Simulation summary

low-cristobalite SiO₂(101) (single-silanol coverage: 4.9 nm⁻²), band of the O-H stretch of hydrogen-bonded OH bonded to Si (the higher in wavenumber of 2 such; one mode per cell) at the reacting site after the step O-Hf(C5H5)(NMe2)2* → O-HfH(C5H5)(NMe2)* + MeN=CH2 (earlier: HfCp(NMe2)3 binds at O-H and loses NMe2 as HNMe2), computational cell 1.6 nm² in area
functional: rev-vdW-DF2
remark: not checked against measurements; the product may have lower forms
infrared intensity (per cell, field normal to the surface): 240 km/mol